Computed values

Compound & Symmetry & System & Functional & Remark & Result \\
\hline
polar orthorhombic (Pca21) ZrO2 with N on 3.12% of the anion sites and H on 3.12% of the anion sites & - & stress-free, Zr32O60N2H2 cell, uniform polarization reversal through the tetragonal structure & r²SCAN+rVV10 & this method missed its lab check; real films switch at far lower fields & intrinsic coercive field from the path's steepest slope (forward) 9.7 MV/cm; intrinsic coercive field from the path's steepest slope (backward) 9.6 MV/cm \\
amorphous SiO$_2$ with a surface OH concentration of 4.1 × 10¹⁴ cm⁻² & - & etch step (*O)SiF3 + HCl(g) + NH3(g) → *OH + NH3(g) + SiClF3(g) (HCl breaking the last Si-O back bond, with NH3 as the proton's relay; once the site has reacted with 2 HF), at the Si that starts bonded to F at 1.56, F at 1.57, F at 1.57 and O at 1.60 Å, whose 1.60 Å bond breaks, 1.45 nm² cell & HSE06-D3(BJ)//r²SCAN+rVV10 with a ωB97M-V cluster correction & r2SCAN+rVV10 missed its lab check on barriers; a barrierless path may exist; a higher saddle may lie on the way; one patch of a glass that a learned potential made; one site of one small amorphous model; the saddle covers only a later part of the step; the surface is metastable, as it has a lower form & transition-state energy (relative to the separated reactants) -0.34 eV \\
bulk SiGe (F-43m) in which 1.56% of the silicon sites are occupied by selenium (impurity density 3.7×10²⁰ cm⁻³) & - & ordered alloy, periodic array of neutral dopants, at the undoped r2SCAN lattice, site symmetry -43m, no spin-orbit coupling & TASK on r²SCAN geometries & not checked against measurements; its carriers are neither clearly free nor bound; the conduction band edge is ill-defined & shift on doping of the lowest level into which the conduction band edge splits -0.290 eV; spectral weight of the lowest level into which the conduction band edge splits 25 %; shift on doping of the second-lowest level into which the conduction band edge splits 0.008 eV; spectral weight of the second-lowest level into which the conduction band edge splits 48 %; shift on doping of the third-lowest level into which the conduction band edge splits 0.130 eV; spectral weight of the third-lowest level into which the conduction band edge splits 25 % \\
hydroxylated monoclinic HfO$_2$($\bar{1}$11) with 2.3 terminal and 2.3 bridging OH/nm² & - & reaction O-H* + MoCl5 → O-MoCl4* + HCl (first ligand exchange), 1.31 nm² cell & RPBE//r²SCAN+rVV10 & not checked against measurements & reaction energy (from the separated reactants to the separated products) -0.69 eV; reaction energy (from the separated reactants to the adsorbed products, before desorption) -0.66 eV; desorption energy of the gaseous product -0.03 eV \\
hydroxylated α-Al$_2$O$_3$(0001) surface with 15.3 bridging OH groups per nm² & - & band of the bend of CH bonded to two C (mixed with the skeletal bend at C bonded to two C and Si; the 8th highest in wavenumber of 9 such; one mode per cell) at the reacting site after the step O-H* + SiPh(OMe)3 → O-SiPh(OMe)2* + MeOH, 1.4 nm² cell & r²SCAN+rVV10 & the product may have lower forms & share of the named motion in the band 40 % \\
Hf$_{0.5}$Zr$_{0.5}$O$_2$/SiO$_2$/Si(001) & - & Si atom (bonded to 1 O at 1.70 Å and 2 Si at 2.42 to 2.43 Å; 0.0 Å from the defect's centre; 0.1 Å into the Si from the Si/SiO2 interface at the channel's lower face) at a Si dangling bond (backed by two Si and one O) (charge -1; 0.1 Å into the Si from the Si/SiO2 interface at the channel's lower face) in a stack & r²SCAN ΔSCF on HSE06 geometries & atoms' shifts narrowly missed their lab check; one small model of the interface; the frozen core made Si's shifts 12% too large in test molecules & core-level Si 2p binding-energy shift (relative to the same atom without the defect) -1.61 eV \\
carbon (C) & Fd$\bar{3}$m & N in an interstitial position, charge 0, C2v symmetry & RPBE at r²SCAN's lattice & - & bond length N-C (the shortest at the defect) 1.274 Å \\
gas-phase dissociative electron attachment e⁻ + Ru(vtms)(CO)3 → Ru(vtms)(CO)2⁻ + CO & - & vtms: vinyltrimethylsilane & PBE0-D3(BJ)//ωB97X-D3(BJ) & not checked against measurements & thermochemical threshold energy at 0 K -0.05 eV \\
pristine TiN(100) & - & ordered monolayer of the thiol C7H8S (R-SH → RS* + ½ H2, R = benzyl) & BEEF-vdW on rev-vdW-DF2 geometries & this kind of calculation missed its lab check & packing density with the lowest energy per molecule (out of 3.2, 3.74 and 4.48) 3.20 molecules/nm² \\
the reaction AlFI* → AlF* + I* on Al-terminated D023-ZrAl3(110) & - & - & optB88-vdW//rev-vdW-DF2 & the same calculation in rev-vdW-DF2 missed its lab check & activation barrier from the adsorbed reactant 0.18 eV \\
2H-tungsten diselenide & P6$_3$/mmc & complex formed by a Nb dopant on a W site and a Se-site vacancy, 2H polytype, at the measured lattice, charge -1 & r2SCAN & - & Bader charge of Se (mean over 2 atoms 4.1 Å from the defect's centre) -0.57 e; Bader charge of W (mean over 2 atoms 4.2 Å from the defect's centre) 1.06 e \\
reaction HfCp2Cl2(g) + 22/7 SiH2I2(g) → HfSi(s) + 10/7 CpH(g) + SiI4(g) + 10/7 C2H4(g) + 8/7 SiI2(g) + 2 HCl(g) & - & - & RPBE//rev-vdW-DF2 & this method missed its lab check, putting depositions too far uphill & electronic reaction energy 4.21 eV; reaction free energy with each gas at 1 bar (200 °C) 2.32 eV; reaction free energy with each gas at 1 bar (300 °C) 1.91 eV; reaction free energy with each gas at 1 bar (400 °C) 1.51 eV \\